Simulation summary

## BiSb3Se6 (R3m)
SevenNet-l3i5 (machine-learned potential) results
remark: doubtful: it includes the strain energy of another functional's geometry
ΔEf: -0.27 eV per atom

## InScCS (P3m1)
PBE+D3(BJ) results
ΔEf: -0.37 eV per atom

## Al4Pd4CoBa2 (Cmce)
GGA-PBE results
ΔEf: -0.62 eV per atom

## GaAlCu2O4 (P-3m1)
LDA results
ΔEf: -1.93 eV per atom

## TiW2HfSi8 (Amm2)
PW91 results
ΔEf: -0.20 eV per atom

## Ti2Ta2CN (Pm)
MACE-MPA-0 (machine-learned potential) results
ΔEf: -0.87 eV per atom

## TiSiC2 (P3m1)
GGA-PBE results
ΔEf: -0.17 eV per atom

## Ni3CoGe2Si2 (Pm)
GGA-PBEsol results
ΔEf: -0.48 eV per atom

## Ca3Hf3Sn2C2 (P-4m2)
SCAN results
remark: doubtful: it includes the strain energy of another functional's geometry
ΔEf: -0.40 eV per atom

## Cr4CaBaO8 (Cmc21)
PBE+U results
ΔEf: -2.45 eV per atom

## AlGa2ScN4 (P-42m)
GGA-PBEsol results
ΔEf: -1.04 eV per atom

## Sn2ZrCaSi2 (Imm2)
GGA-PBE results
ΔEf: -0.14 eV per atom